First-principles data

a free-standing (001) film of 6 cation layers cut from polar orthorhombic (Pca21) Hf0.5Zr0.5O2, polar axis c, Hf and Zr in alternate planes, 1×2 cell, with 2 × (OH⁻ added on the positive face and H⁺ added on the negative face), doped with 1 Ta for Hf and 1 N for O per 53 Å² cell, dopants in the outermost cation layer at the polarization's negative face / r2SCAN on r2SCAN+rVV10 geometries (remark: the same calculation in r2SCAN+rVV10 missed its lab check) / E_seg relative to the middle of the film (negative means favorable) -1.153 eV per Ta
a free-standing (101) film of 6 cation layers cut from anatase (I41/amd) TiO2, 2×1 cell, bare, doped with 1 Ta for Ti and 1 N for O per 39 Å² cell, dopants in the second cation layer / one-shot HSE06 on r2SCAN+rVV10 orbitals and geometries (remark: the same calculation in r2SCAN+rVV10 missed its lab check) / E_seg relative to the middle of the film (negative means favorable) -0.155 eV per Ta